DFT results

With rVV10+SOC, we obtain for a 2D sheet of UWO4F4 (remark: doubtful: the cell and its end members may not have kept one structure) a mixing enthalpy ΔH_mix with respect to UO2F2 and WO2F2 in the same 2D structure of 9.806 meV atom⁻¹.
Calculations on a Sr-for-In substitution in rhombohedral IGZO (InGaZnO4) (space group R3m) (1-in-4 replacement) with DD-RSH-CAM yield a calculated maximum bandgap in the neighbourhood of the Fermi energy of 3.236 eV, a calculated energy separation between the highest filled and lowest empty states of 0.000 eV, a M_tot per cell of 1 μB and a maximum local spin moment of 0.113 μB. Measurements on undoped InGaZnO4 (phase not stated) find a band gap of 3.4 eV.
Calculations on a 2D sheet of Ac2SiBr2 with N12 yield a conduction band minimum below the vacuum level of 4.00 eV.
Calculations on an Au-for-vanadium substitution (10-fold site) in orthorhombic SrV3O7 (space group Pmmn) (doped with 16.7% gold) with DFT-r2SCAN yield a lattice parameter along the a axis of 5.292 Å, a lattice parameter b of 10.28 Å, a unit-cell edge length c of 5.717 Å, an average distance from the dopant site to its nearest neighbor of 1.870 Å and a volume change per atom of 3.979 %.
With DFT-r2SCAN, we obtain for the rhombohedral Ti2Mo3(11-20) surface (space group R-3m) (film 8.8 angstroms in thickness) a surface formation energy of 2.49 J m-2.
Calculations on the orthorhombic SrMgZn2F8(010) surface (space group Cmmm) (film 10.6 angstroms in thickness) with HISS yield an ionisation energy of 9.83 eV.
With DFT-HSE06, we obtain for tetragonal Ag3CuIn8 (space group P422) a density of states within about 0.4 eV of the Fermi energy of 0.328 states/eV per atom.
Calculations on a P-for-N substitution in monoclinic Sr2N2I (space group C2/c) (1-in-12 replacement) with r²SCAN-L (remark: doubtful: it includes the strain energy of another functional's geometry) yield a substitution energy of 0.09 eV.
Calculations on the orthorhombic RbSrCl3(001) surface (space group Pnma) (film 15.2 angstroms in thickness) with DFT-PBEsol yield an ionisation energy of 6.80 eV.
With DFT-r2SCAN, we obtain for Pb substituting for Zn in zinc-blende ZnS (space group F-43m) (1 in 16) a substitution energy of 2.03 eV.
With DFT-r2SCAN, we obtain for tetragonal Co4NiSi5 (space group P4/m) a lattice parameter along the a axis of 6.193 Å and a unit-cell edge length c of 2.750 Å.
Calculations on monoclinic Cs2CdAsH (space group P21/m) with TASK yield a me* of 0.35 m0.
Calculations on a Zr-for-Pd substitution (site 2 of 3) in tetragonal palladium(II) selenide (PdSe) (space group P42/m) (1-in-16 replacement) with DFT-r2SCAN yield a substitution energy of -2.08 eV.
Calculations on a C-for-N substitution (site 3 of 4) in rhombohedral ordered Zr0.375Ti0.625N (space group R-3m) (doped with 12.5% carbon) with r²SCAN+SOC yield a density of states within about 0.4 eV of the Fermi energy of 0.361 states/eV per atom.
Calculations on the (010) surface of CdZnS2 (space group Cm) (5.9 Å film) with DFT-PBEsol yield an ionisation energy of 5.91 eV.
With DFT-HSE06, we obtain for hexagonal LuAuSi (space group P-6m2) a calculated VBM–CBM gap of 0.00 eV.
Calculations on a neutral Sc vacancy (site 2 of 3) in orthorhombic Sc5AlN6 (space group Cmmm) (24-atom simulation cell) with DFT-PBEsol (remark: doubtful) yield a M_tot per cell of 0.253 μB and a maximum local spin moment of 0.036 μB.
With MACE-MPA-0 (machine-learned potential), we obtain for tetragonal Cu4CrFeSn2S8 (space group I-4m2) a cell volume per atom of 20.4 Å3/atom.
With DFT-r2SCAN, we obtain for tetragonal MgTiCu4 (space group P4/mmm) a density of states within about 0.4 eV of the Fermi energy of 0.461 states/eV per atom, a near-EF spin polarization of 16.16 % and a maximum local spin moment of 0.461 μB.
Calculations on TaNbMo2Se8 (space group Cm) with r²SCAN+D3(BJ) yield a D_calc of 7.151 g/cc, a mean nearest-neighbour (NN) spacing of 2.548 Å, a lattice parameter along the a axis of 26.31 Å, a lattice parameter b of 3.386 Å, a unit-cell edge length c of 5.866 Å and a lattice angle β of the conventional cell of 102.7 °.
Calculations on a neutral Ga vacancy (site 2 of 2) in ZnGa3Al12 (space group P4/mmm) (32-atom cell, from the pure elements) with DFT-HSE06 (remark: doubtful: it includes the strain energy of another functional's geometry) yield a defect formation enthalpy ΔHf of 0.28 eV.
Calculations on tetragonal HfTa2Ge2 (space group P4/mbm) with MS2 yield a density of states within about 0.4 eV of the Fermi energy of 0.338 states/eV per atom.
Calculations on a Fe-for-Ge substitution in trigonal Sr3Ga3Ge2TaO14 (space group P321) (1-in-4 replacement) with DFT-r2SCAN yield a M_tot per cell of 4 μB and a maximum local spin moment of 2.985 μB.
Calculations on the tetragonal TlInF3(101) surface (space group I4/mmm) (film 12.7 angstroms in thickness) with DFT-r2SCAN yield a surface formation energy of 0.66 J m-2.